First-principles data

RPA@r2SCAN run on TiV₃ in Fm-3m finished: E_f = 0.06 eV per atom